Calculated properties

harmonic transition-state theory on optB88-vdW//rev-vdW-DF2 predicts that HCO* → CO* + H* on Ru(0001) (remark: the same calculation in rev-vdW-DF2 missed its lab check on barriers; no saddle, as the path falls straight to the products) has a log10(k_f/s⁻¹) at 200 °C of 12.8, a log10(k_f/s⁻¹) at 300 °C of 12.8, a log10(k_f/s⁻¹) at 400 °C of 12.8 and a log10 of the reverse reaction rate per site in s⁻¹ at unit coverages and 300 °C of 2.0.
r2SCAN+rVV10 predicts that Si-doped wurtzite ZnO with Si on 2.08% of cation sites and charge-compensating vacancies on 2.08% of cation sites (zero external stress, random alloy modelled by one Zn46SiO48 SQS) has a unit-cell volume per cation site of 23.32 Å³, a c/a of 1.608 and an average internal parameter u of 0.3799.
r2SCAN+rVV10 predicts that one CO molecule in amorphous SiO2 of low density (at one cell's lowest site, centred 3.34 Å from the nearest atom of the undisturbed glass, closest contact C to O 3.10 Å, at rest) (remark: the glass is a bond-switching model) has a largest harmonic wavenumber of the guest species with the host immobilized of 2190 cm-1, a harmonic wavenumber ν̃ of the 2nd highest guest mode in a rigid glass matrix of 150 cm-1, a 3rd highest harmonic normal-mode frequency of the gas species with the glass network fixed of 100 cm-1, an ω_harm of the guest (4th highest mode, fixed host) of 50 cm-1, an ω_harm of the guest (5th highest mode, fixed host) of 40 cm-1 and an ω_harm of the guest (6th highest mode, fixed host) of 30 cm-1.
LAK on r2SCAN geometries predicts that an In atom (with a share of the trapped electrons; neighbours O at 2.17, 2.20, 2.21, 2.21 and 2.37 Å; nearest metal In at 2.87 Å; 4.89 Å from the defect) at interstitial H (charge -1; as a hydroxyl; nearest metals Zn at 2.5 Å, Zn at 2.6 Å, Zn at 2.7 Å, In at 2.8 Å and Zn at 3.0 Å) in In-Zn-O in the amorphous phase (In:Zn at. ratio 1:1) (remark: such values missed their lab check, which had only other elements; a learned potential made the glass; it may ionize in a larger cell; metals trap two of the electrons, and in HSE06 such forms are almost never as stable as charge +1; includes a lasting rearrangement of the glass) has a ¹¹⁵In quadrupolar coupling constant C_Q of 186 MHz and a η_Q of 0.26.
PBEsol ΔSCF on r2SCAN+rVV10 geometries predicts that an O atom (bonded to H, and to 3 Mo of the surface) of intact adsorbed OH on adsorbate-free Mo (110) facet (at a coverage of 0.89/nm²) (remark: not checked against measurements) has an O 1s BE shift from O with 2 bonded H neighbors in H2O vapor (WF of the adsorbate-free surface added) of -2.65 eV.
RPBE//rev-vdW-DF2 predicts that splitting of chemisorbed SiBr3Cl into adsorbed SiBr2Cl and a bromine adatom on Si-terminated Mo3Si(110) (remark: not checked against measurements) has an energy change of the surface reaction, each species adsorbed on its own of -1.30 eV.
r2SCAN-D4/SMD//B3LYP-D4 gives Si–O scission by aqueous F⁻ in borosilicate glass modeled as the Si(OH)3–OB(OH)2 cluster (3 additional explicit H₂O, etchant at 1 mol L⁻¹, associative reaction path) (remark: this method missed its lab check) a Δ‡G at 25 °C (greatest increase from the reactants or any preceding local minimum) of 39.0 kJ/mol and a log10 of the pseudo-first-order Eyring rate constant per bond in s⁻¹ at 25 °C and 1 mol/L etchant of 6.0.
r2SCAN gives a Ga atom (neighbours O at 1.86, 1.87, 1.91, 1.92 and 2.18 Å; nearest metal Zn at 2.85 Å; 2.5 Å from the defect) at interstitial H (charge +1; as a hydroxyl; nearest metals Zn at 2.4 Å, Ga at 2.5 Å, In at 2.6 Å, In at 2.7 Å and In at 2.7 Å) in a-InGaZnO (In:Ga:Zn = 2:1:1) (remark: not checked against measurements; a learned potential made the glass; without the cell's charged background, about 0.2 eV higher per unit of positive charge; with the core hole its sign may differ) a Ga 1s XPS binding energy shift (initial-state approximation) referenced to the mean of all Ga sites in the defect-free film of 0.14 eV and a ΔE_B(Ga 1s, initial state) with respect to the same site in the defect-free cell of 0.37 eV.
PBEsol on HSE06 geometries gives Mn substituting for Ga (MnGa) in wurtzite gallium(III) nitride (P6_3mc) (charge -1, spin 5/2, about C3v symmetry, nucleus: Ga with 4 N at 1.91 to 1.96 Å, 3.18 Å from the atom with the most spin, mean of 3 alike) a nuclear quadrupole coupling constant (NQCC) of gallium-69 of -9.85 MHz and a Voronoi spin population of the atom of 0.010 electrons.
r2SCAN on HSE06 geometries predicts that Cu substituting for Ti (CuTi) in anatase titania (charge -1, spin 1, about D2d symmetry, nucleus: O with 2 Ti at 1.90 to 1.91 Å and 1 Cu at 1.99 Å, 1.99 Å from the atom with the most spin, mean of 2 alike) has a ¹⁷O quadrupole coupling constant of 3.01 MHz and a Voronoi spin population of the atom of 0.174 electrons.
ωB97X-D3(BJ) predicts that gaseous InMe2(NC4H8)⁺ (doublet, cation of: dimethyl(pyrrolidino)indium) has a Hirshfeld charge of the indium atom of 0.74 e, a Hirshfeld partial charge on each Me ligand of -0.07 e, a Hirshfeld charge on the pyrrolidino ligand of 0.39 e, a Hirshfeld spin population ρ_spin(In) of 0.03, a Hirshfeld spin population on each methyl ligand of 0 and a Hirshfeld spin population on the pyrrolidino ligand of 0.98.
transition-state theory on r2SCAN+rVV10 predicts that bis(ethylcyclopentadienyl)ruthenium adsorbed on a full inhibitor layer of trimethoxy(propyl)silane (bound by Si(nPr)(OMe)3 → SiC5H13O2* + CH3O*; 1.7 per nm²), less one molecule per cell, on bare TiN(100) surface (1.78 nm² supercell, gas pressure 10 Pa) (remark: not checked against measurements; its electronic state is in doubt; with estimated vibrations) has a log10(equilibrium coverage) of the molecularly adsorbed species at 250 °C, as a fraction of sites and with reactions neglected of -4.8.
B2GP-PLYP-D3(BJ)//ωB97X-D3(BJ) predicts that the gas-phase dissociative ionization e⁻ + NbCl4(NHMe) → NbCl4⁺ + NHMe + 2 e⁻ (remark: not checked against measurements) has a minimum energy thermochemically required for the reaction at 0 K of 10.43 eV.
r2SCAN-D4//PBE0-D3(BJ) gives the gas-phase reaction AsH2(tBu) + H2O → AsH(tBu)(OH) + H2 (remark: not checked against measurements; the barrier from the reactants' complex may be much higher) a H_TS − ΣH(separated reactants) at 298 K, one step of 207.7 kJ/mol.
optB88-vdW//r2SCAN+rVV10 gives the reaction Mo(C6H6)2 → C12H11Mo* + H* (by C-H scission) on bare Pt(111) (1.07 nm² cell) (remark: r2SCAN+rVV10 missed its lab check on barriers; crowded by its periodic images; its electronic state is in doubt; the adsorbed molecule has a nearly broken bond) an activation barrier relative to the adsorbed state of 1.38 eV.
PBEsol ΔSCF on r2SCAN geometries predicts that a N–vacancy defect pair (NO–VO) in monoclinic zirconium oxide (P2_1/c) (charge +1, on the O site with 3 Zr at 2.05 to 2.16 Å and the O site with 4 Zr at 2.15 to 2.27 Å, atom: Zr with 5 O at 2.06 to 2.27 Å and 1 N at 2.08 Å, 2.1 Å from the defect) (remark: such values missed their lab check, which had only other elements) has a Zr 3d core-level shift relative to the perfect crystal of -0.26 eV.
RPBE//r2SCAN+rVV10 gives the reaction Br* + H* → HBr(g) (recombinative desorption) at an atom of a step's edge and a top atom bonded to it (C-Br and Si-H) on stepped (0001) surface of 4H-SiC (bilayer step height), all other surface sites capped by H (surface supercell of 2.62 nm²) (remark: r2SCAN+rVV10 missed its lab check on barriers; a spin crossing wasn't calculated; a structure isn't fully relaxed; its electronic state is in doubt) an energy barrier of 1.93 eV.
PBEsol on r2SCAN+rVV10 geometries gives La/Cl co-substituted rutile TiO2 (2 Ti-site La and 2 O-site Cl per 8 f.u.) (lowest-energy configuration found, relaxed to zero stress, space group P1, parent rutile axes with a ≤ b) (remark: this method missed its lab check; the rutile cell is probably only metastable; the rutile cell is partly reconstructed) an optical relative permittivity parallel to a of 5.17, an ε_∞ along b of 5.17 and a clamped-ion dielectric constant in the c direction of 5.61.
LAK on r2SCAN geometries gives Ge-doped Si (Fd-3m, 7.7×10²⁰ cm⁻³, 1.56 at.% substitutional Ge) (periodic charge-neutral doping, pristine r2SCAN lattice constants, SOC not included) (remark: not checked against measurements) a free carriers per dopant in the host bands of 0.00.
rev-vdW-DF2//r2SCAN+rVV10 predicts that the reaction O(surface) + F2(g) → 2 F(surface) + 1/2 O2(g) on fluorinated wurtzite ZnO(0001), with 5.6 bridging F per nm², after replacing 0.9 O per nm² by 2 F each (1.08 nm² cell) (remark: not checked against measurements; a rebuilt layer, which a real surface needn't reach; the polar slab has an unscreened field) has a mean reaction energy between zero coverage and this coverage of -4.58 eV.
LAK on r2SCAN geometries predicts that a Zn atom (bonded to 4 O at 1.97 to 2.06 Å) in amorphous InGaZnO4 (defect-free quenched configuration #2) (remark: such values missed their lab check; a learned potential made the glass) has a ⁶⁷Zn quadrupole coupling C_Q (eQV_zz/h) of -19.7 MHz.
r2SCAN+rVV10 gives Yb-doped monoclinic Hf0.5Zr0.5O2 (P21/c) with Yb on 6.25% of cation sites and charge-compensating vacancies on 1.56% of O sites (zero external stress, random alloy modelled by one Hf15Zr15Yb2O63 SQS) a mass per unit volume of 8.020 g cm⁻³ and an effective polar phonon frequency of 344 cm-1.
scalar-relativistic r2SCAN predicts that a two-atom system of uncharged S and Se in free space (classical trajectories on the repulsive branch of the lowest potential curve found, Se impinging on stationary S, laboratory impact energy) (remark: not checked against measurements) has a S_n(E = 346 eV) of 520 eV Å², a S_n(E = 1039 eV) of 907 eV Å², a S_n(E = 3463 eV) of 1500 eV Å² and a S_n(E = 10390 eV) of 2130 eV Å².
LAK ΔSCF on r2SCAN geometries predicts that an O atom (neighbours Ga at 1.77 Å (which has 4 O), Ga at 1.80 Å (4 O); 2.2 Å from the defect) at an O vacancy (charge +2; the missing O was bonded to 1 In and 2 Ga; nearest metals Ga at 2.0 Å, In at 2.4 Å, Ga at 2.5 Å, Ga at 3.4 Å and Ga at 3.7 Å) in amorphous In-Ga oxide (In:Ga = 1:5) (remark: not checked against measurements; a learned potential made the glass; the structure isn't a minimum in HSE06; includes a lasting rearrangement of the glass; without the cell's charged background, about 0.2 eV higher per unit of positive charge) has an oxygen 1s core-level binding energy minus its mean value in the film without defects of -0.62 eV.
B3LYP-D4/C-PCM predicts that the second intermediate in the aqueous cleavage of the Si-N bond of SiF3-NHSiH3 (a cluster model of silicon nitride) by water (helped by H3PO4) (3 further explicit waters, etchant at 1 mol/L, associative path; at this point: adduct) has a r(Si–N_leaving) of 1.924 Å, a silicon–oxygen distance in the new bond of 1.662 Å and a ∠(new ligand–central atom–leaving group) of 87 deg.
HSE06 (relaxed in HSE06) + transition-state theory with r2SCAN prefactors predicts that H at an interstitial site in amorphous In-Zn oxide (In:Zn = 1:2 at. ratio) (mean across samples) (remark: a learned potential made the glass; the activation energy is too high, to judge by measurements) has a log D (base 10, D in cm²/s) at 100 °C with E_F pinned at the CBM and trapping in the -1 charge state of -17.9, a log D (base 10, D in cm²/s) at 200 °C with E_F pinned at the CBM and trapping in the -1 charge state of -14.3, a log D (base 10, D in cm²/s) at 300 °C with E_F pinned at the CBM and trapping in the -1 charge state of -12.0 and a log D (base 10, D in cm²/s) at 400 °C with E_F pinned at the CBM and trapping in the -1 charge state of -10.4.
LC-ωPBE-D3(BJ)/SMD//B3LYP-D4 gives Sn–N bond scission by HF(aq) in the Sn(OH)3-NHSn(OH)3 cluster model of an oxidized Sn nitride surface (explicit solvation by 3 further H2O, 1 mol dm⁻³ etchant, mechanism in which the metal first coordinates the new ligand) (remark: this method missed its lab check; the metal has fewer neighbors than in many solids, so may react far more easily than its film; the metal may hold too few waters; ωB97M-V's barriers on metals are below measured ones; forms with a further bridge, which can be much lower, were left out) a Δ‡G at 25 °C (greatest increase from the reactants or any preceding local minimum) of 57.4 kJ/mol and a log10 of the pseudo-first-order Eyring rate constant per bond in s⁻¹ at 25 °C and 1 mol/L etchant of 2.7.
optB88-vdW//rev-vdW-DF2 predicts that Si2H6 adsorbed on the Cu(111) surface (remark: the same calculation in rev-vdW-DF2 missed its lab check on binding energies; an adsorbate has partly split) has a ΔG of adsorption at 200 °C and a pressure of 10 Pa, harmonic adsorbate model of 0.39 eV, a ΔG of adsorption at 300 °C and a pressure of 10 Pa, harmonic adsorbate model of 0.65 eV and a ΔG of adsorption at 400 °C and a pressure of 10 Pa, harmonic adsorbate model of 0.90 eV.
ωB97M-V//ωB97X-D3(BJ) predicts that the reaction C2HF3⁺(g) → CF2⁺(g) + CHF(g) (parent molecule: trifluoroethylene) (remark: not checked against measurements) has a D(0 K) of 6.09 eV.
LAK ΔSCF on r2SCAN geometries predicts that an O atom (bonded to 1 Ta at 1.88 Å and 1 Hf at 2.04 Å with an angle of 109°; 1.8 Å into the amorphous HfO2 from the electrode's outer plane) in a stack of amorphous HfO2 capacitor with TaN(001) electrodes and 4.8 excess O atoms per nm² (remark: atoms' shifts narrowly missed their lab check; one small model of the interface; the stack has a lower, rebuilt form; the shift's zero is unsure by a few tenths of an eV) has an O 1s binding energy shift relative to the average in amorphous HfO2 at 3 to 5.5 Å from the metal of -1.09 eV.
ωB97M-V/SMD//B3LYP-D4 with 12 explicit outer waters predicts that [Sn(OH)3(H2O)3]⁺(aq) (singlet state, octahedral geometry) (remark: a structure keeps a stray imaginary mode) has an average combined charge of the outer solvating waters in the intrinsic atomic orbital scheme of 0.37 e.
DLPNO-CCSD(T)/CBS//B3LYP-D4 plus ωB97M-V/SMD solvation gives the cleavage of the Si–Ge bond by aqueous F⁻ in the Si(GeH3)(OH)2-GeH3 cluster model of SiGe (3 additional explicit H₂O, etchant at 1 mol L⁻¹, associative reaction path) (remark: this method missed its lab check) a Gibbs free energy of the reactant complex relative to the separated reactants at 25 °C of 20.9 kJ/mol, a first transition-state free energy referenced to the reactants at infinite separation (silicon–fluorine bond formation, 25 °C) of 49.8 kJ/mol, a free-energy difference at 25 °C (first intermediate, an adduct, minus separated reactants) of 23.2 kJ/mol, a Gibbs free energy change ΔG on going from the separated reactants to the second TS (Si–Ge scission) at 25 °C of 27.6 kJ/mol, a second-intermediate free energy referenced to the free reactants (bond broken, entering group bonded to the centre, 25 °C) of 8.2 kJ/mol and a Gibbs energy ΔG of transition state 3 (hydrogen transfer step) with respect to infinitely separated reactants at 25 °C of 18.0 kJ/mol.